DFT results

Crystal & Symmetry & System & Method & Remark & Result \\
\hline
wurtzite cadmium sulfide & - & interstitial copper (Cuᵢ) & DD-RSH-CAM & a lower state may be missing; this method missed its lab check & upper limit of the stable charge-state range 2 e; minimum stable charge state 0.00 e \\
GeH₄/graphene (freestanding) & - & not dissociated, surface concentration 0.77E14 cm-2 & r²SCAN+rVV10 & not checked against measurements & adsorption energy, negative when adsorption is favourable -0.21 eV \\
θ-alumina & - & interstitial chlorine (Clᵢ), lowest-energy state along the hop path & r2SCAN & not checked against measurements & lowest principal elastic dipole moment at charge -1 and EF = Ev (positive sign: defect expands the lattice) 3.6 eV; P2 (principal elastic dipole components ordered P1 ≤ P2 ≤ P3, positive = expansive), q = -1, EF = E_VBM 29.1 eV; largest eigenvalue of the defect force-dipole tensor at charge -1, with the Fermi level at the valence band edge (positive when the defect expands the lattice) 40.3 eV \\
Rh (rhodium) & Fm3̄m & palladium on a lattice site (Pd_Rh) & PBEsol + defect scattering theory & - & residual resistivity per atomic percent in the dilute limit 0.633 μΩ cm per at.% \\
cubic rocksalt (B1) GaN with zinc and titanium substituting 8.33% and 8.33% of the cations, respectively & - & cell and ions relaxed to zero stress, single Ga₄₀Zn₄Ti₄N₄₈ SQS cell & LDA & the same calculation in r2SCAN+rVV10 missed its lab check & energy relative to the wurtzite-type (B4) structure 700.7 meV per formula unit \\
Si(111) terminated with one Cl per outermost Si atom & - & etch step (*Si)2SiCl2 + Cl(g) → (*Si)SiCl3 + *Si• (Cl• breaking the Si-Si back bond; once the site has reacted with 1 Cl2), 1.15 nm² supercell & rev-vdW-DF2//r²SCAN+rVV10 & not checked against measurements; an adsorbed atom starts beneath the surface; includes the strain of a crowded layer; without the halogen atom's spin-orbit coupling & adsorption energy before reaction (negative if bound) -0.44 eV \\
C in place of one Ti atom 0.2 Å below the TiN(100) surface & - & C relaxes off the site & rev-vdW-DF2 & a host atom moved far off its site & Δz of C from the topmost clean-surface atoms (positive outward) 0.01 Å; deviation of the carbon atom from the regular lattice position 2.04 Å; shortest C–N distance 1.27 Å; C Bader charge -0.14 e; largest atomic displacement in the host lattice 1.25 Å \\
atomic F adsorbed on Si-terminated tetragonal WSi2(112) & - & - & r²SCAN+rVV10//rev-vdW-DF2 & the same calculation in rev-vdW-DF2 missed its lab check & surface binding energy of the adsorbate, Eb (negative if bound) -5.61 eV; reaction energy of formation from gaseous HF and gaseous H₂ -1.94 eV \\
bare CoSi2(111), ending in a Si-Co-Si trilayer & - & N atom (in N2; bonded to N) of reacted N2O (split into N2 (on Co) and O (on Si)), coverage 0.91 per nm² & PBEsol ΔSCF on r²SCAN+rVV10 geometries & its lab check passed, but had no case like this; other products may be lower & N 1s core-level binding energy (CLBE, Fermi-level reference, aligned to one measured peak) 398.59 eV \\
Zr₂P & Cmmm & - & rev-vdW-DF2 & - & average volume per atom 18.8 Å³ per atom \\
alpha-quartz silica & P3₂21 & interstitial iridium (Irᵢ), M_tot = 1 μ_B at q = +2, M_tot = 2 μ_B at q = +1, metastable state at q = +1 & HISS & this method missed its lab check & (2+/1+) CTL above the VBM 3.34 eV; (2+/1+) CTL below the CBM 5.63 eV \\
gas-phase FeH(CO)₃⁺ production via e⁻ + FeH(CO)₄ → FeH(CO)₃⁺ + CO + 2e⁻ & - & - & PBE0-D3(BJ)//ωB97X-D3(BJ) & not checked against measurements & thermochemical threshold at 0 K 9.15 eV \\
gas-phase dissociation ZrCpH → ZrH + Cp & - & - & CCSD(T)//ωB97X-D3(BJ) & not checked against measurements; a ground state's spin is unsure & 0 K bond dissociation energy 4.95 eV \\
acac ligand loss from Al(C₂H₅)₂(acac)* to give Al(C₂H₅)₂* and acac* on RhAl(110) with Al/Rh termination & - & acac: acetylacetonate & harmonic transition-state theory on rev-vdW-DF2 & this method missed its lab check on barriers; only an estimate, as no saddle converged & log10 of the forward rate coefficient in s⁻¹ at 200 °C 2.4; log10 of the forward rate coefficient in s⁻¹ at 300 °C 4.6; log10 of the forward rate coefficient in s⁻¹ at 400 °C 6.1; log₁₀(k_−1/s⁻¹), reverse step, per site with θ = 1 for each reacting adsorbate, T = 300 °C 9.4; log₁₀ of the surface reaction probability per collision from the gas phase at 300 °C -2.0 \\
H interstitial in 3:1:2 (In:Ga:Zn) amorphous In-Ga-Zn oxide & - & structure 2, 168 atoms per cell, EF = EC, μ = ½E(H₂) & DD-PBE0 & a learned potential made the glass; the activation energy is too high, to judge by measurements; the highest saddle's energy is only estimated & E_f + Em (lowest formation energy, long-range migration barrier), q = +1 0.36 eV \\
gas-phase reaction Sr(OEt)2 → Sr(OEt) + OEt & - & - & ωB97M(2)//PBE0-D3(BJ) & not checked against measurements & bond-breaking enthalpy at 298 K 371.0 kJ/mol \\
amorphous InGaZnO₄ with 6.9 OH groups/nm² & - & surface O atom (bonded to Ga, and to W of the adsorbate; 0.5 Å below the adsorbate-free surface's top heavy atom) beside the adsorbed product of the step O-H* + WF6 → O-WF5* + HF, surface concentration Γ = 0.86 nm⁻² & r²SCAN+rVV10 & one small patch, and a learned potential made the glass; the surface is metastable, as it has a lower form; the product may have lower forms & O–Ga bond length 1.89 Å; O–W(ads) bond length 1.79 Å \\
atomic I adsorbed on Ni/Si-terminated NiSi(010) (axes b < a < c) & - & - & detailed balance with unit sticking on optB88-vdW//rev-vdW-DF2 & the same calculation in rev-vdW-DF2 missed its lab check on binding energies & log10 k_des (s⁻¹) at 200 °C -14.0; log10 k_des (s⁻¹) at 300 °C -9.2; log10 k_des (s⁻¹) at 400 °C -5.8 \\
an extra Mo atom in hydrogenated amorphous silicon carbonitride (SiCN:H) with 39% H & - & mean over cells' lowest sites & DD-PBE0 on r²SCAN geometries & not checked against measurements; the glass is a bond-switching model & (3+/2+) CTL above the VBM 0.74 eV; (2+/1+) CTL above the VBM 1.64 eV; (1+/0) CTL above the VBM 2.40 eV \\
the reaction Ta(N(CH3)2)5(g) + 3 AlH3(N(CH3)3)(g) → Al3Ta(s) + 3 N(CH3)3(g) + 5 CH3NCH2(g) + 7 H2(g) & - & - & rev-vdW-DF2 & this method missed its lab check, putting depositions too far uphill & reaction energy (electronic) 5.82 eV; reaction free energy ΔG(T = 200 °C, pi = 1 bar for each gas) -2.46 eV; reaction free energy ΔG(T = 300 °C, pi = 1 bar for each gas) -3.96 eV; reaction free energy ΔG(T = 400 °C, pi = 1 bar for each gas) -5.47 eV \\
gas-phase electron–BiBr₂ collision process yielding the BiBr⁺ fragment ion, a neutral Br atom and 2 free electrons & - & - & r²SCAN-D4//ωB97X-D3(BJ) & not checked against measurements & thermochemical threshold at 0 K 10.46 eV \\
CH3CH(CH3)OH adsorbed on Si-terminated C49-TiSi2(021) (axes a < c < b) & - & - & rev-vdW-DF2 & this method missed its lab check & surface binding energy of the adsorbate, Eb (negative if bound) -0.65 eV; E_form (ref. CH₄(g), H₂O(g), H₂(g)) 1.48 eV \\
hydroxylated (1̄11)-oriented monoclinic HfO₂ surface with 2.3 × 10¹⁴ terminal and 2.3 × 10¹⁴ bridging OH per cm² & - & band of the Hf-O stretch of OH bonded to two Hf (mixed with the skeletal bend at Hf bonded to three Cl and three O; one mode per cell) at the reacting site after the step O-H* + HfCl4 → O-HfCl3* + HCl, 1.3 nm² surface cell & r²SCAN+rVV10 & the product may have lower forms; less sure, as it couples to atoms that were held & weight of the assigned motion in the band 44 % \\
a regular Hf-O bond near the interface of amorphous HfO2 on amorphous In2O3 & - & 2.0 Å into the amorphous HfO2 from interface 1, total charge 0, reaction: among the atoms of Hf-O + HF, a step that breaks O-H and forms O-H & r2SCAN & one path at one site in one model; a more direct path may be much lower; not checked against measurements & activation barrier in the forward direction 0.73 eV; reverse barrier 0.22 eV \\